DFT results

* Zr25O30SeS19 (space group I4): HSE06 calculated E_gap 1.87 eV
* Cs24Sn7As2Te22Se (space group P1), ISPIN = 1: HSEsol calculated E_gap 1.13 eV
* ZnReO3F3 (space group Pmn21): HSE06 calculated E_gap 4.82 eV
* Mg4InGa7Te16 (space group P-4): HSE06 calculated E_gap 2.27 eV
* Pt3Ag5Ga (space group P-3m1): r2SCAN calculated E_gap 0.00 eV
* Zr6Pd7Sn10 (space group C222): r2SCAN calculated E_gap 0.00 eV
* La4CuSb4 (space group P-4m2): r2SCAN calculated E_gap 0.00 eV
* AcSe2 (space group P21/c), start: r²SCAN: GW (G0W0@r²SCAN) calculated E_gap 1.37 eV
* CaMg3Ni2H8 (space group C2/c): HSE06 calculated E_gap 2.02 eV
* Fe9O10 (space group P-1): r²SCAN+U calculated E_gap 1.17 eV
* InGa4N5 (space group I-4): TASK calculated E_gap 2.12 eV [lab value: In0.20Ga0.80N (alloy, P63mc): band gap = 2.4 eV (film, 298 K, n-type, corrected for Fermi energy using interpolated electron mass, resonant Raman scattering)]
* LiAgSiS3 (space group C2221): DD-r²SCANH with spin-orbit coupling calculated E_gap 3.90 eV